1. Zn2TeO5 (C2/c): DFT (r2SCAN) 3d orbital population per Zn atom (occupied states) 9.9, mean energy of the filled zinc 3d states measured from the valence band edge -4.20 eV, 5s orbital population per Te atom (occupied states) 0.7, mean energy of the filled tellurium 5s states measured from the valence band edge -10.00 eV, 5p orbital population per Te atom (occupied states) 1.2, mean energy of the filled tellurium 5p states measured from the valence band edge -5.78 eV